First-principles data

Within r2SCAN on r2SCAN+rVV10 geometries, an O atom (in Cl2HMoO2; bonded to Mo) of the adsorbed product of the step O-MoOCl3* + H2O → O-MoOCl2(OH)* + HCl (earlier: MoOCl4 binds at O-H and loses Cl as HCl) on α-cristobalite SiO2(101) slab with single (Q3) silanols at a coverage of 4.9 nm⁻² (adsorbate coverage of 0.61 per nm²) (remark: the product may have lower forms) is found to have a Bader charge on O in the ground state of -0.68 e, a Bader charge on core-ionised O, counting the hole's positive charge of -0.45 e and a Bader electrons gained by the adsorbate upon core-hole creation (overestimates the charge transfer) of 0.26.
Within r2SCAN on r2SCAN+rVV10 geometries, a surface O atom (bonded to Ga and In, and to Al of the adsorbate; 1.2 Å below the adsorbate-free surface's top heavy atom) beside the adsorbed product of the step O-AlMe2* + H2O → O-AlMe(OH)* + CH4 (earlier: AlMe3 monomer binds at O-H and loses Me as CH4) on amorphous InGaZnO4 with 6.9 OH per nm² (coverage 0.86 per nm²) (remark: one small patch, and a learned potential made the glass; the surface is metastable, as it has a lower form; the product may have lower forms) is found to have a Bader charge on O in the ground state of -1.40 e and a Bader charge on core-ionised O, counting the hole's positive charge of -0.83 e.
Within DFT (r2SCAN), an Y(Ge) center in rutile germanium(IV) oxide (P42/mnm) (charge state -1) is found to have an O Bader charge (mean of 6 atoms, 2.1 Å from defect centre) of -1.33 e, a Ge Bader charge (mean of 2 atoms, 2.9 Å from defect centre) of 2.60 e, an O Bader charge (mean of 4 atoms, 3.3 Å from defect centre) of -1.30 e and a Ge Bader charge (mean of 3 atoms, 3.5 Å from defect centre) of 2.59 e.
Within r2SCAN on r2SCAN+rVV10 geometries, an O atom (bonded to H and C, and to Zr of the surface; donating an H bond to O) of intact adsorbed MeOH on hydroxylated monoclinic ZrO2(-111), with 4.5 bridging OH per nm² (coverage 0.75 per nm²) (remark: a bond of the surface opens) is found to have a Bader charge on O in the ground state of -1.27 e, a Bader charge on core-ionised O, counting the hole's positive charge of -0.76 e and a Bader electrons gained by the adsorbate upon core-hole creation (overestimates the charge transfer) of 0.23.
A Cd(Hf) center in m-hafnium(IV) oxide (charge -2, atom: O with 2 Hf at 1.97 to 2.05 Å and 1 Cd at 2.19 Å, 2.2 Å from the defect) was studied in DFT (r2SCAN), where its ground-state Bader charge of O equals -1.26 e and its Δq_Bader(O) relative to the pristine bulk equals 0.03 e.
An O atom (in C2H3O2; bonded to C, and to In of the surface; one of 2 alike) of reacted acetic acid (split into C2H3O2 (on In) and H (on O)) on bare bixbyite In2O3(111) (coverage 0.56 per nm²) was studied in r2SCAN on r2SCAN+rVV10 geometries (remark: other products may be lower), where its Bader charge on O in the ground state equals -1.29 e, its Bader charge on core-ionised O, counting the hole's positive charge equals -0.75 e, its Bader electrons gained by the adsorbate upon core-hole creation (overestimates the charge transfer) equals 0.20 and its spread of initial-state O 1s binding-energy shifts over like sites (maximum minus minimum) equals 0.14 eV.
A vacancy of Zr in HfZrO4 (Pc) (polar orthorhombic phase, Hf and Zr in alternate (001) planes, charge -4, atom: O with 1 Hf at 1.97 Å and 1 Zr at 1.98 Å, 2.2 Å from the defect) was studied in DFT (r2SCAN), where its ground-state Bader charge of O equals -1.21 e and its Δq_Bader(O) relative to the pristine bulk equals 0.11 e.
Within DFT (r2SCAN), a Cd(Al) center in alpha-aluminum(III) oxide (charge state -1) is found to have an O Bader charge (mean of 3 atoms, 2.1 Å from defect centre) of -1.57 e, an O Bader charge (mean of 3 atoms, 2.3 Å from defect centre) of -1.62 e, an Al Bader charge (mean of 4 atoms, 2.9 Å from defect centre) of 2.51 e, an Al Bader charge (mean of 3 atoms, 3.1 Å from defect centre) of 2.51 e, an O Bader charge (mean of 2 atoms, 3.2 Å from defect centre) of -1.68 e and an atoms-in-molecules (AIM) charge of one oxygen atom 4.2 Å from the defect's center of -1.67 e.
Within r2SCAN on r2SCAN+rVV10 geometries, an O atom (in ClMoO2; bonded to Mo) of the adsorbed product of the step O-H* + MoO2Cl2 → O-MoO2Cl* + HCl on hydroxylated (0001) surface of wurtzite ZnO with 5.6 bridging OH groups per nm² (adsorbate coverage of 0.92 per nm²) (remark: the slab has an unscreened polarization field; the product may have lower forms; less sure, as electrons probably drifted into a level that the hole pulls down) is found to have a Bader charge on core-ionised O, counting the hole's positive charge of -0.51 e and a Bader electrons gained by the adsorbate upon core-hole creation (overestimates the charge transfer) of 0.44.
Within r2SCAN on r2SCAN+rVV10 geometries, an O atom (bonded to C) of intact adsorbed CO on pristine RuAl (110) facet (adsorbate coverage of 1.00 per nm²) is found to have a Bader charge on O in the ground state of -1.16 e, a Bader charge on core-ionised O, counting the hole's positive charge of -0.73 e and a Bader electrons gained by the adsorbate upon core-hole creation (overestimates the charge transfer) of 0.90.
An O atom (bonded to C; the higher in binding energy of 2 such; one of 2 alike) of gaseous pentacarbonyliron (Fe(CO)5) (isolated gas-phase molecule) was studied in r2SCAN on r2SCAN+rVV10 geometries, where its Bader charge on O in the ground state equals -1.13 e and its Bader charge on core-ionised O, counting the hole's positive charge equals -0.66 e.
An O atom (in C5MoO5; bonded to C, and to Mo of the surface) of the adsorbed product of the step Mo(CO)6 → Mo(CO)5* + CO* on uncovered (110) face of molybdenum (adsorbate coverage of 0.89 per nm²) was studied in r2SCAN on r2SCAN+rVV10 geometries (remark: the product may have lower forms), where its Bader charge on O in the ground state equals -1.14 e, its Bader charge on core-ionised O, counting the hole's positive charge equals -0.76 e and its Bader electrons gained by the adsorbate upon core-hole creation (overestimates the charge transfer) equals 0.87.